First-principles data

CdSnGeO4 (Pmc21) | r²SCAN | volume: 13.1 Å³/atom